Calculated properties

At the DFT-r2SCAN level, In6P5As (C222) (-1.2% biaxial strain in the (001) plane) shows a lattice constant a of 5.868 Å, a cell parameter along the b axis of 17.59 Å, a unit cell dimension c of 6.015 Å, a mass density of 4.912 g/cm^3, a mean nearest-neighbour distance of 2.555 Å and a shortest bond length from In to its first coordination sphere of 2.548 Å.

According to HSE06@PBE, Al2LaO6Y (I-42m, No. 121) has a calculated bandgap of 5.4 eV.

According to DFT (LDA), GeS2 (P3221) has a mass density of 3.503 g/cm^3, a mean nearest-neighbour distance of 2.228 Å, a lattice constant a of 5.711 Å, a unit cell dimension c of 6.884 Å and a ⟨dNN⟩ (S site, 2-fold coordination) of 2.232 Å. As measured, GeS2 (phase not stated) has a density of 3.01 g/cm³.

According to DFT-HSE06, HgPbSSe (Pmm2, No. 25) has a calculated bandgap of 1.0 eV.